{"compound": "monoclinic KTlTeSe4", "space_group": "Cm", "method": "r2SCAN+SOC", "remark": "doubtful: it includes the strain energy of another functional's geometry", "ΔH_f [eV atom⁻¹]": -0.5}
{"compound": "monoclinic K2CuF2Br2", "space_group": "C2/m", "method": "PBEsol+U", "net magnetization [Bohr magnetons per atom]": 0.1}